InGaAs2, recoiling Ga atom, CuAu-ordered zinc blende structure, bonded to 4 As, 144-atom cell at 0 K, kicked along [0.32 -1 -0.62], 23° from pointing at a bonded neighbour, on a line that passes 1.0 Å from the As atom 2.3 Å ahead
functional: r2SCAN molecular dynamics
max. PKA displacement (E$_{PKA}$ = 20.6 eV): 3.54 Å
max. PKA displacement (E$_{PKA}$ = 22.6 eV): 3.84 Å
max. PKA displacement (E$_{PKA}$ = 24.8 eV): 4.17 Å

MgO in Fm$\bar{3}$m, O PKA, T = 0 K, 184 atoms, CN = 6 (Mg), initial velocity along [0.63 1 -0.58], 40° off the PKA→bonded neighbor vector, impact parameter b = 0.9 Å to Mg 3.5 Å ahead
functional: r2SCAN molecular dynamics
max. PKA displacement (E$_{PKA}$ = 35.7 eV): 2.69 Å
max. PKA displacement (E$_{PKA}$ = 42.8 eV): 3.71 Å
max. PKA displacement (E$_{PKA}$ = 51.4 eV): 3.52 Å
max. PKA displacement (E$_{PKA}$ = 61.6 eV): 4.00 Å
max. PKA displacement (E$_{PKA}$ = 74 eV): 5.13 Å
max. PKA displacement (E$_{PKA}$ = 81 eV): 5.77 Å

HfO$_{2}$, Hf PKA, monoclinic baddeleyite, a < b < c, β = 99°, bonded to 7 O, 192-atom supercell at 0 K, recoil along [0.39 -0.19 -1], 57° from pointing at a bonded neighbour, impact parameter 1.2 Å to the O atom 3.5 Å ahead
functional: r2SCAN molecular dynamics
remark: may be off, as a trajectory didn't conserve energy well
max. PKA displacement (E$_{PKA}$ = 42.8 eV): 3.98 Å